First-principles data

| Crystal | Symmetry | Case | Method | Result |
|---|---|---|---|---|
| V₆W₃Ru | P2₁/m, No. 11 | - | r²SCAN | mean Bader charge (V) 0.67 e; mean Bader charge (W) -0.87 e; mean Bader charge (Ru) -1.42 e |
| Ca2Zn3 | Immm | - | r²SCAN | unscreened plasma energy of free electrons 4.91 eV; least unscreened plasma energy over polarisations 4.15 eV; lowest plasmon 2.93 eV; width of clear window above plasmon 0.00 eV; plasmonic quality −ε1/ε2 at 633 nm 1.1; sunlight absorbed by an opaque piece 31 % |
| Ba₂V₂O₇ | P-1, No. 2 | - | r²SCAN+SOC | valence spin splitting 0.00 meV; valence spin splitting coefficient α 0.00 eV Å; conduction spin splitting 0.00 meV; conduction spin splitting coefficient α 0.00 eV Å |
| K₂NaCdCl₅ | Cmc2₁, No. 36 | - | r²SCAN+rVV10 | electron effective mass 0.52 electron masses |
| BaIrGeBi | P4/nmm, No. 129 | - | r²SCAN+rVV10 | volume 27 Å³ per atom |
| SrCaHfTiO₆ | F-43m, No. 216 | - | r²SCAN | mean Bader charge (Sr) 1.64 e; mean Bader charge (Ca) 1.66 e; mean Bader charge (Hf) 2.66 e; mean Bader charge (Ti) 2.38 e; mean Bader charge (O) -1.39 e |
| C₃H₅NO₂SZn | P2₁2₁2₁, No. 19 | - | r²SCAN+rVV10 | hole mass (along b) 2.0 m_e; hole mass (along c) 2.3 m_e; hole mass (along a) 3.3 m_e |
| RhIr₂Ga₄ | I4/mmm, No. 139 | - | r²SCAN | nearest neighbours (Ir–Ga) 2.58 Å; nearest neighbours (Rh–Ga) 2.58 Å |
| Li2AgNpCl8 | P-1 | - | r²SCAN+rVV10 | effective density of valence states at 300 K 3e+20 per cm³; distance to the next valence band of its spin 0.04 eV; distance to the valence top of the other spin 0.10 eV |
| SrTeS₃ | Pnma, No. 62 | - | r²SCAN+rVV10 shifted to the HSE06 gap | refractive index at long wavelengths 2.55; electronic permittivity 6.51; refractive index at 589 nm 2.78; birefringence at long wavelengths 0.186; birefringence at 589 nm 0.251; onset of direct absorption at 1 per μm 2.99 eV |
| RbK₂AgF₄ | Cmcm, No. 63 | - | r²SCAN | mean Bader charge (Rb) 0.89 e; mean Bader charge (K) 0.87 e; mean Bader charge (Ag) 0.69 e; mean Bader charge (F) -0.83 e |
| Ba₂Pd₇ZnP₃ | I-4m2, No. 119 | - | r²SCAN | mean interband ε2 from 800 to 2500 nm 29 |
| Ca₂Ir₃CuSn₄ | P-4m2, No. 115 | - | r²SCAN | volume 22 Å³ per atom |
| Sr₂Pt₄AuSi₃ | P-4m2, No. 115 | - | r²SCAN | states at the Fermi level per eV per atom of its element (Sr 4d) 0.38; states at the Fermi level per eV per atom of its element (Pt 5d) 0.32; states at the Fermi level per eV per atom of its element (Au 5d) 0.14; states at the Fermi level per eV per atom of its element (Si 3p) 0.53 |
| Sc₂P₃N₇ | P-42₁m, No. 113 | - | r²SCAN | field gradient Vzz (Sc) -4.16 ×10²¹ V/m²; field gradient's asymmetry (Sc) 0.02; quadrupole coupling size (Sc) 22.1 MHz; highest NQR line (Sc) 4.74 MHz |
| Tl₃(CO₃)F | P6₃/m, No. 176 | - | r²SCAN | electrons per atom (filled shells, O 2p) 4.7; band centre from the valence band top (filled shells, O 2p) -2.88 eV; electrons per atom (filled shells, F 2p) 5.6; band centre from the valence band top (filled shells, F 2p) -2.88 eV |
| TaNbVW | Pmmm | - | r²SCAN | states at the Fermi level 0.74 per eV per atom |
| YBi₃S₆ | P2₁/m, No. 11 | - | r²SCAN+rVV10 | electrons per atom (filled shells, Y 4d) 1.7; electrons per atom (filled shells, Bi 6s) 1.9; band centre from the valence band top (filled shells, Bi 6s) -10.16 eV; electrons per atom (filled shells, Bi 6p) 2.2; electrons per atom (filled shells, S 3p) 4.7; band centre from the valence band top (filled shells, S 3p) -2.45 eV |
| Ru₃ZnAl₄ | P4/mmm, No. 123 | - | r²SCAN | mean Bader charge (Ru) -2.46 e; mean Bader charge (Zn) -0.42 e; mean Bader charge (Al) 1.95 e |
| Er6Zn23 | Fm-3m | - | r²SCAN | nearest neighbours (Zn–Zn) 2.55 Å; nearest neighbours (Er–Zn) 3.04 Å |
| C₃H₈CaNO₇P | P2₁, No. 4 | - | r²SCAN+rVV10 shifted to the HSE06 gap | onset of direct absorption at 1 per μm 6.97 eV; calculated onset above band gap 0.23 eV; onset of direct absorption at 10 per μm 7.12 eV; direct absorption at 589 nm 0.00 per μm; efficiency of an ideal solar cell 0.5 μm thick by direct absorption 0.0 % |
| Li2PbPuCl8 | P-1 | - | HSE06 | calculated band gap 1.9 eV |
| Sr₂NiSbN | P4/mmm, No. 123 | - | r²SCAN | permittivity at 633 nm (ε1) 4.2; permittivity at 633 nm (ε2) 3.7 |
| KNaIrBr6 | P312 | 193Ir Mössbauer spectrum | r²SCAN+rVV10 | isomer shift against Ir metal (Ir) -1.30 mm/s |